First-principles data

formula & symmetry & case & method & remark & (2−/−) level relative to the valence band maximum [eV] & (2−/−) level's depth below the conduction band minimum [eV] \\
\hline
beta-Si$_{3}$N$_{4}$ & - & Pt in an interstitial position, net spin 1 μB at charge -1 and 0 μB at charge -2 & DD-r²SCAN & one charge is never the lowest (negative U) & 4.69 & 2.26 \\
monoclinic ZrO$_{2}$ & P2$_{1}$/c & Os atom occupying a Zr lattice site, net spin 1 μB at charge -1 and 0 μB at charge -2 & DFT-HSE06 & - & 4.41 & 0.88 \\